First-principles data

Q: What does PBEsol+SOC give for MoS<sub>4</sub>Te in P2/m?
A: The DOS near E<sub>F</sub> (about ±0.4 eV) is 0.427 states/eV per atom, the largest local spin magnetic moment μ<sub>spin</sub> is 1.728 Bohr magnetons and the maximum absolute m<sub>orb</sub> over all atomic sites is 0.047 Bohr magnetons.

Q: What does r2SCAN meta-GGA give for K<sub>6</sub>OTe<sub>2</sub> in Fm-3m (remark: without LO-TO splitting)?
A: The highest phonon wavenumber at q = 0 (without LO–TO splitting) is 337 cm^-1.

Task: estimate the revTPSS result for Co3Al in Fm-3m.
Answer: DOS near E<sub>F</sub> (about ±0.2 eV) 0.957 states/eV per atom, average Fermi velocity 2.728 10⁵ m/s, spin polarisation near the Fermi level -59.97 % and largest local spin magnetic moment μ<sub>spin</sub> 1.748 Bohr magnetons

Task: estimate the rVV10 result for F<sub>6</sub>NO<sub>2</sub>P in Cmmm (under an applied pressure of 1.5 GPa).
Answer: calculated smallest direct gap 3.132 eV

Task: estimate the revTPSS result for As<sub>2</sub>BeSr<sub>2</sub> in Cmc2<sub>1</sub>.
Answer: DOS near E<sub>F</sub> (about ±0.2 eV) 0.076 states/eV per atom

Task: estimate the SevenNet-0 (machine-learned potential) result for Cd<sub>2</sub>N<sub>2</sub>Sr in P-3m1.
Answer: incompressibility 74 GPa

Q: What does DFT-LDA give for RhTeY in F-43m?
A: The mean atomic volume is 21.7 Å³ per atom.

Task: estimate the HSE06 hybrid DFT result for Ag<sub>3</sub>CaGa<sub>2</sub> in P6/mmm (remark: doubtful: it includes the strain energy of another functional's geometry).
Answer: enthalpy of formation -0.23 eV/atom

Q: What does PET-OMat-S (machine-learned potential) give for GeMo<sub>2</sub>Sn<sub>3</sub> in Fmm2?
A: The incompressibility is 119 GPa.

Q: What does MACE-MPA-0+D3(BJ) (machine-learned potential) give for Mg2Al3GaO8 in Cm?
A: The mean atomic volume is 8.8 Å³ per atom.

Q: What does HSE06 hybrid DFT give for Ag<sub>2</sub>SeTe<sub>2</sub> in C2/m (shear strain of +2.4% between the [100] and [010] directions) (remark: without LO-TO splitting)?
A: The highest phonon wavenumber at q = 0 (without LO–TO splitting) is 201 cm^-1.

Q: What does HSE06 hybrid DFT give for Mg3HgSe4 in Cmmm?
A: The calculated energy band gap is 0.41 eV.

Task: estimate the r2SCAN+D3(BJ)-ATM result for Cu<sub>5</sub>Ga in Cmmm ((001) biaxial strain, ε<sub>∥</sub> = +2%, ε<sub>⊥</sub> = 0).
Answer: DOS near E<sub>F</sub> (about ±0.2 eV) 0.310 states/eV per atom, energy relative to the unstrained structure 9.411 meV per atom and average in-plane stress (tensile positive) 6.043 GPa

Q: What does GGA-PBEsol give for AsAuKRb in Ama2 (under an applied pressure of 3 GPa) (remark: doubtful)?
A: The ⟨ε<sub>∞</sub>⟩ is 8.298 and the orientationally averaged refractive index in the long-wavelength limit is 2.881.

Task: estimate the GAM result for CuAuAl2O4 in P-6m2 (1 + 1 superlattice).
Answer: ⟨ε<sub>∞</sub>⟩ 5.949 and orientationally averaged refractive index in the long-wavelength limit 2.439

Task: estimate the HSE06 hybrid DFT result for LiLuS2 in P-3m1.
Answer: enthalpy of formation -1.96 eV/atom

Q: What does MACE-MPA-0 (machine-learned potential) give for FeNbTi in Imma (remark: doubtful: it relaxed to a cell whose proportions differ from the given one's by over 8%; without LO-TO splitting)?
A: The highest phonon wavenumber at q = 0 (without LO–TO splitting) is 310 cm^-1.

Q: What does HSE06 hybrid DFT give for AuSb<sub>2</sub>Sn in Cmmm (under an applied pressure of 0.5 GPa)?
A: The wavenumber of the lowest-lying optical phonon at the Brillouin zone centre (negative if imaginary) is 27.72 cm^-1.

Task: estimate the r2SCAN+D3(BJ) result for HfMo<sub>3</sub>S<sub>6</sub>Te<sub>2</sub> in P3m1.
Answer: cell length a 3.348 angstrom, c lattice constant 25.38 angstrom, D<sub>calc</sub> 6.159 g/cm³ and average distance from each atom to its closest neighbor 2.496 angstrom

Q: What does rSCAN give for Cs<sub>3</sub>LiMoO<sub>8</sub>W in P3m1?
A: The calculated energy band gap is 4.85 eV.

Q: What does TM give for CuLuY<sub>2</sub> in P4/mmm (cell parameters taken from LaY<sub>2</sub>Cu)?
A: The DOS near E<sub>F</sub> (about ±0.2 eV) is 1.559 states/eV per atom and the average Fermi velocity is 2.263 10⁵ m/s.

Q: What does r2SCAN meta-GGA give for AlBa<sub>4</sub>InLa<sub>2</sub>O<sub>2</sub> in I4/mmm?
A: The enthalpy of formation is -1.31 eV/atom.

Task: estimate the DFT-LDA result for As<sub>3</sub>P in P-1 (remark: doubtful: it includes the strain energy of another functional's geometry).
Answer: enthalpy of formation 0.09 eV/atom

Task: estimate the r2SCAN meta-GGA result for AgAuSn8 in C222 (+2% biaxial strain in the (100) plane, other dimensions held).
Answer: wavenumber of the lowest-lying optical phonon at the Brillouin zone centre (negative if imaginary) 27.36 cm^-1